With r2SCAN+rVV10 shifted to the HSE06 gap, we obtain for triclinic C26H36Cd2N2S6 [P-1, triclinic] a refractive index extrapolated to infinite wavelength of 1.84, an optical dielectric constant of 3.39, a real refractive index (589 nm) of 1.91, a Δn(λ → ∞) of 0.227, a refractive-index anisotropy at 589 nm of 0.277 and an Abbe number V_d of 15.
Calculations on CdSnAsP [I212121] with r2SCAN+rVV10 shifted to the HSE06 gap yield a refractive index extrapolated to infinite wavelength of 3.37, an optical dielectric constant of 11.4, a real refractive index (589 nm) of 4.10, a Δn(λ → ∞) of 0.049, a refractive-index anisotropy at 589 nm of 0.109 and a direct absorption onset at α = 1 μm⁻¹ of 0.85 eV.
With r2SCAN+rVV10 shifted to the HSE06 gap, we obtain for orthorhombic Rb2PtSe2 [Immm, orthorhombic] a refractive index extrapolated to infinite wavelength of 2.35, an optical dielectric constant of 5.52, a real refractive index (589 nm) of 2.53, a Δn(λ → ∞) of 0.633, a refractive-index anisotropy at 589 nm of 0.840 and a direct absorption onset at α = 1 μm⁻¹ of 2.75 eV.
Calculations on triclinic C15H16O5 [P-1, triclinic] with r2SCAN+rVV10 shifted to the HSE06 gap yield a refractive index extrapolated to infinite wavelength of 1.73, an optical dielectric constant of 2.99, a real refractive index (589 nm) of 1.78, a Δn(λ → ∞) of 0.279, a refractive-index anisotropy at 589 nm of 0.351 and an Abbe number V_d of 15.
With r2SCAN+rVV10 shifted to the HSE06 gap, we obtain for cubic Cs2ThI6 [Fm-3m, cubic] a refractive index extrapolated to infinite wavelength of 1.99, an optical dielectric constant of 3.95, a real refractive index (589 nm) of 2.07, an Abbe number V_d of 16, a direct absorption onset at α = 1 μm⁻¹ of 4.04 eV and a theoretical onset–gap separation (E_onset − E_gap) of 0.21 eV.
With r2SCAN shifted to the HSE06 gap, we obtain for Li2Ba2TeO6 [R-3m] a refractive index extrapolated to infinite wavelength of 1.84, an optical dielectric constant of 3.39, a real refractive index (589 nm) of 1.87, a Δn(λ → ∞) of 0.044, a refractive-index anisotropy at 589 nm of 0.047 and an Abbe number V_d of 48.
Calculations on trigonal AsTeCl [P3m1, trigonal] with r2SCAN+rVV10 shifted to the HSE06 gap yield a refractive index extrapolated to infinite wavelength of 3.41, an optical dielectric constant of 11.6, a real refractive index (589 nm) of 4.39, a Δn(λ → ∞) of 0.436, a refractive-index anisotropy at 589 nm of 0.912 and a direct absorption onset at α = 1 μm⁻¹ of 1.87 eV.
With r2SCAN+U shifted to the HSE06 gap, we obtain for Rb2KUO4 [C2/m] a refractive index extrapolated to infinite wavelength of 1.80, an optical dielectric constant of 3.23, a real refractive index (589 nm) of 1.83, a Δn(λ → ∞) of 0.126, a refractive-index anisotropy at 589 nm of 0.134 and an Abbe number V_d of 39.
Calculations on Mg3O(OH)4 [P-3m1] with r2SCAN+rVV10 shifted to the HSE06 gap yield a refractive index extrapolated to infinite wavelength of 1.58, an optical dielectric constant of 2.51, a real refractive index (589 nm) of 1.60, a Δn(λ → ∞) of 0.034, a refractive-index anisotropy at 589 nm of 0.032 and an Abbe number V_d of 68.
Calculations on trigonal MgZnMnF6 [P-31c, trigonal] with r2SCAN+U shifted to the HSE06 gap yield a refractive index extrapolated to infinite wavelength of 1.47, an optical dielectric constant of 2.16, a real refractive index (589 nm) of 1.48, a Δn(λ → ∞) of 0.015, a refractive-index anisotropy at 589 nm of 0.016 and an Abbe number V_d of 85.
Calculations on monoclinic K3BiBr6 [P21/c, monoclinic] with r2SCAN+rVV10 shifted to the HSE06 gap yield a refractive index extrapolated to infinite wavelength of 1.88, an optical dielectric constant of 3.55, a real refractive index (589 nm) of 1.95, a Δn(λ → ∞) of 0.009, a refractive-index anisotropy at 589 nm of 0.010 and an Abbe number V_d of 17.
Calculations on EuLuCuS3 [Cmcm] with r2SCAN shifted to the HSE06 gap yield a refractive index extrapolated to infinite wavelength of 2.62, an optical dielectric constant of 6.84, a real refractive index (589 nm) of 2.53, a Δn(λ → ∞) of 0.172, a refractive-index anisotropy at 589 nm of 0.026 and a direct absorption onset at α = 1 μm⁻¹ of 1.59 eV.
With r2SCAN+U shifted to the HSE06 gap, we obtain for α-NiMoO4 a refractive index extrapolated to infinite wavelength of 2.21, an optical dielectric constant of 4.90, a real refractive index (589 nm) of 2.30, a Δn(λ → ∞) of 0.014, a refractive-index anisotropy at 589 nm of 0.017 and an Abbe number V_d of 20.
With r2SCAN shifted to the HSE06 gap, we obtain for trigonal KNa3(SeO3)2 [P-3, trigonal] a refractive index extrapolated to infinite wavelength of 1.66, an optical dielectric constant of 2.74, a real refractive index (589 nm) of 1.68, a Δn(λ → ∞) of 0.117, a refractive-index anisotropy at 589 nm of 0.126 and an Abbe number V_d of 39.
Calculations on monoclinic TlAlF4 [C2/c, monoclinic] with r2SCAN shifted to the HSE06 gap yield a refractive index extrapolated to infinite wavelength of 1.69, an optical dielectric constant of 2.86, a real refractive index (589 nm) of 1.72, a Δn(λ → ∞) of 0.069, a refractive-index anisotropy at 589 nm of 0.082 and an Abbe number V_d of 35.
With r2SCAN+rVV10 shifted to the HSE06 gap, we obtain for KNH2 [P21/m] a refractive index extrapolated to infinite wavelength of 1.60, an optical dielectric constant of 2.56, a real refractive index (589 nm) of 1.63, a Δn(λ → ∞) of 0.079, a refractive-index anisotropy at 589 nm of 0.106 and an Abbe number V_d of 29.
Calculations on LiMgAlH6 [P321] with r2SCAN shifted to the HSE06 gap yield a refractive index extrapolated to infinite wavelength of 1.89, an optical dielectric constant of 3.56, a real refractive index (589 nm) of 1.94, a Δn(λ → ∞) of 0.026, a refractive-index anisotropy at 589 nm of 0.029 and an Abbe number V_d of 26.
Calculations on Bi2Se4Cl7 [P-1] with r2SCAN+rVV10 shifted to the HSE06 gap yield a refractive index extrapolated to infinite wavelength of 2.38, an optical dielectric constant of 5.68, a real refractive index (589 nm) of 2.16, a Δn(λ → ∞) of 0.225, a refractive-index anisotropy at 589 nm of 0.622 and a direct absorption onset at α = 1 μm⁻¹ of 1.64 eV.
With r2SCAN+rVV10 shifted to the HSE06 gap, we obtain for tetragonal SrMgBiF [P4/nmm, tetragonal] a refractive index extrapolated to infinite wavelength of 2.84, an optical dielectric constant of 8.07, a real refractive index (589 nm) of 3.37, a Δn(λ → ∞) of 0.158, a refractive-index anisotropy at 589 nm of 0.425 and a direct absorption onset at α = 1 μm⁻¹ of 2.00 eV.
Calculations on monoclinic C9H13NO3 [P21, monoclinic] with r2SCAN+rVV10 shifted to the HSE06 gap yield a refractive index extrapolated to infinite wavelength of 1.70, an optical dielectric constant of 2.90, a real refractive index (589 nm) of 1.74, a Δn(λ → ∞) of 0.211, a refractive-index anisotropy at 589 nm of 0.244 and an Abbe number V_d of 25.
With r2SCAN+rVV10 shifted to the HSE06 gap, we obtain for rhombohedral RbK2TlBr6 [R3, rhombohedral] a refractive index extrapolated to infinite wavelength of 1.78, an optical dielectric constant of 3.18, a real refractive index (589 nm) of 1.87, a Δn(λ → ∞) of 0.000, a refractive-index anisotropy at 589 nm of 0.008 and an Abbe number V_d of 9.8.
With r2SCAN+rVV10 shifted to the HSE06 gap, we obtain for monoclinic LaPS4 [P21/m, monoclinic] a refractive index extrapolated to infinite wavelength of 2.30, an optical dielectric constant of 5.28, a real refractive index (589 nm) of 2.40, a Δn(λ → ∞) of 0.127, a refractive-index anisotropy at 589 nm of 0.152 and an Abbe number V_d of 17.
With r2SCAN+rVV10 shifted to the HSE06 gap, we obtain for Cs4Hg3Cl10 [I4/mmm] a refractive index extrapolated to infinite wavelength of 1.91, an optical dielectric constant of 3.64, a real refractive index (589 nm) of 2.01, a Δn(λ → ∞) of 0.002, a refractive-index anisotropy at 589 nm of 0.012 and a direct absorption onset at α = 1 μm⁻¹ of 2.51 eV.
With r2SCAN+rVV10 shifted to the HSE06 gap, we obtain for monoclinic Tl2Ac2PaS6 [C2/m, monoclinic] a refractive index extrapolated to infinite wavelength of 2.26, an optical dielectric constant of 5.10, a real refractive index (589 nm) of 2.40, a Δn(λ → ∞) of 0.086, a refractive-index anisotropy at 589 nm of 0.146 and a direct absorption onset at α = 1 μm⁻¹ of 2.32 eV.
Calculations on cubic CsLi3Sr4Cl12 [Im-3, cubic] with r2SCAN+rVV10 shifted to the HSE06 gap yield a refractive index extrapolated to infinite wavelength of 1.64, an optical dielectric constant of 2.68, a real refractive index (589 nm) of 1.66, an Abbe number V_d of 47, a direct absorption onset at α = 1 μm⁻¹ of 6.74 eV and a theoretical onset–gap separation (E_onset − E_gap) of 0.14 eV.
With r2SCAN shifted to the HSE06 gap, we obtain for La2Cr3O12 [Fddd] a refractive index extrapolated to infinite wavelength of 2.05, an optical dielectric constant of 4.21, a real refractive index (589 nm) of 2.13, a Δn(λ → ∞) of 0.107, a refractive-index anisotropy at 589 nm of 0.117 and an Abbe number V_d of 17.
With r2SCAN+rVV10 shifted to the HSE06 gap, we obtain for CsKLi2Te2 [P4mm] a refractive index extrapolated to infinite wavelength of 2.12, an optical dielectric constant of 4.48, a real refractive index (589 nm) of 2.25, a Δn(λ → ∞) of 0.006, a refractive-index anisotropy at 589 nm of 0.009 and an Abbe number V_d of 11.
Calculations on monoclinic RbMnTiCl6 [C2/c, monoclinic] with r2SCAN+U+rVV10 shifted to the HSE06 gap yield a refractive index extrapolated to infinite wavelength of 1.71, an optical dielectric constant of 2.93, a real refractive index (589 nm) of 1.75, a Δn(λ → ∞) of 0.024, a refractive-index anisotropy at 589 nm of 0.032 and a direct absorption onset at α = 1 μm⁻¹ of 2.99 eV.
With r2SCAN+U shifted to the HSE06 gap, we obtain for LiVF3 [R3c] a refractive index extrapolated to infinite wavelength of 1.50, an optical dielectric constant of 2.26, a real refractive index (589 nm) of 1.52, a Δn(λ → ∞) of 0.006, a refractive-index anisotropy at 589 nm of 0.007 and an Abbe number V_d of 58.
With r2SCAN shifted to the HSE06 gap, we obtain for tetragonal CaSO4 [I41/amd, tetragonal] a refractive index extrapolated to infinite wavelength of 1.63, an optical dielectric constant of 2.67, a real refractive index (589 nm) of 1.64, a Δn(λ → ∞) of 0.056, a refractive-index anisotropy at 589 nm of 0.058 and an Abbe number V_d of 81. When CaSO4 (anhydrite, Cmcm) is measured, the electronic permittivity is 2.5 (polycrystal, optical frequencies) and the size of the birefringence is 0.044 (at 589 nm, gamma minus alpha). When CaSO4 (monoclinic) is measured, the refractive index is 1.5.
Calculations on CrMo2Se2S4 [R3m] with r2SCAN+rVV10 shifted to the HSE06 gap yield a refractive index extrapolated to infinite wavelength of 3.99, an optical dielectric constant of 15.9, a real refractive index (589 nm) of 4.14, a Δn(λ → ∞) of 1.366, a refractive-index anisotropy at 589 nm of 1.148 and a direct absorption onset at α = 1 μm⁻¹ of 0.79 eV.
With r2SCAN+U shifted to the HSE06 gap, we obtain for TiGeVO6 [P42nm] a refractive index extrapolated to infinite wavelength of 2.31, an optical dielectric constant of 5.35, a real refractive index (589 nm) of 2.41, a Δn(λ → ∞) of 0.112, a refractive-index anisotropy at 589 nm of 0.119 and an Abbe number V_d of 18.